Calculated properties

r2SCAN+rVV10 gives BaHfCl6 [P63/m] a density of 3.68 g/cm³, an energy above competing phases of 53 meV/atom and a cohesive energy of 4.56 eV/atom.

r2SCAN+rVV10 gives Ti3Al2K2O10 [#12] a density of 3.68 g/cm³, an energy above competing phases of 72 meV/atom and a cohesive energy of 6.19 eV/atom.

PBE+U predicts that rutile manganese dioxide has a density of 5.01 g/cm³. In the lab, it shows a density of 5.03 g/cm³ (β).

DFT (r2SCAN) predicts that Pa2RbCsSe6 [#225] has a density of 5.74 g/cm³.

DFT (r2SCAN) gives KCuVO4 [C2/c] a density of 3.40 g/cm³ and a cohesive energy of 4.94 eV/atom.

r2SCAN+U gives MoMnCl4 [#89] a density of 2.93 g/cm³ and an energy above competing phases of 135 meV/atom.

DFT (r2SCAN) predicts that InPt2HfY [#136] has a density of 12.61 g/cm³, an energy above competing phases of 79 meV/atom, a cohesive energy of 5.93 eV/atom and a states at Fermi level of 0.59 per eV per atom.

DFT (r2SCAN) gives Ni3Re3B2P [#189] a density of 13.74 g/cm³, an energy above competing phases of 84 meV/atom, a cohesive energy of 6.10 eV/atom and a states at Fermi level of 0.23 per eV per atom.

DFT (r2SCAN) gives Al12Mg16Pm [#217] a density of 2.47 g/cm³, an energy above competing phases of 6 meV/atom and a states at Fermi level of 0.43 per eV per atom.

DFT (r2SCAN) gives Zr4Ag3 [I4/mmm] a density of 7.92 g/cm³, an energy above competing phases of 16 meV/atom, a cohesive energy of 4.58 eV/atom and a states at Fermi level of 0.49 per eV per atom.

DFT (PBE) predicts that Bi2BaF8 [#23] has a density of 6.92 g/cm³, an energy above competing phases of 37 meV/atom and a cohesive energy of 4.27 eV/atom.

DFT (r2SCAN) gives NiLiN [#187] a density of 3.48 g/cm³ and a cohesive energy of 3.75 eV/atom.